Computed values

Compound; System; Method; Remark; Result
reaction SiH3CH3* → CH3* + SiH3* on Si-terminated IrSi(011) (axes b < a < c) precovered with 5.1 F per nm²; supercell area of 1.57 nm²; harmonic transition-state theory on rev-vdW-DF2; "this method missed its lab check on clean surfaces' barriers; it may split as it lands; the barrier may be too high, as the path starts above the reactants' lowest state; the surface itself rearranges; the layer rearranges into a higher form than its reference, and a lower one may exist"; "decadic logarithm of the forward rate coefficient in s⁻¹ at 200 °C -19.5; decadic logarithm of the forward rate coefficient in s⁻¹ at 300 °C -13.9; decadic logarithm of the forward rate coefficient in s⁻¹ at 400 °C -10.0"
Rh(acac)(CO)2 adsorbed on the (211) surface of Rh precovered by B at 11.2 per nm²; 1.78 nm² cell, acac: acetylacetonate; RPBE//rev-vdW-DF2; "the same calculation in rev-vdW-DF2 missed its lab check on clean surfaces; the surface itself rearranges"; E_ads (negative if bound) -1.18 eV
ligand redistribution ScBr3(g) + SiH2Cl2(g) → ScHBr2(g) + SiHBrCl2(g); -; transition-state theory with Eckart tunneling on PW6B95-D3(BJ)//ωB97X-D3(BJ); "not checked against measurements; in ωB97M-V at 300 °C it's limited by the products' separation, so only an upper bound"; "log₁₀ of the second-order rate constant (cm³ molecule⁻¹ s⁻¹) in the infinite-pressure limit at 100 °C -27.7; log₁₀ of the second-order rate constant (cm³ molecule⁻¹ s⁻¹) in the infinite-pressure limit at 200 °C -23.5; log₁₀ of the second-order rate constant (cm³ molecule⁻¹ s⁻¹) in the infinite-pressure limit at 300 °C -20.7; log₁₀ of the second-order rate constant (cm³ molecule⁻¹ s⁻¹) in the infinite-pressure limit at 400 °C -18.8"
gas-phase insertion MoHCp(CO)3 + SiH2 → Mo(SiH3)Cp(CO)3; -; ωB97X-D3(BJ); -; "bond length r(Mo–H) (reactant 1, reacting bond) 1.70 Å; Mayer's bond order for the reacting molybdenum-hydrogen bond in the first-listed reactant 0.72; Hirshfeld charge of Mo in the first reactant 0.30 e"